Computed values

Q: What does DFT (PBEsol) give for Ti<sub>3</sub>LiAl<sub>2</sub> (Cmmm, No. 65) (on the lattice of Ti3ZnAl2)?
A: The density of states within about 0.2 eV of the Fermi energy is 1.069 states/eV per atom, the polarization-averaged intraband plasma energy is 4.021 eV and the directionally averaged resistivity–mean free path product is 10.40 10⁻¹⁶ Ω m².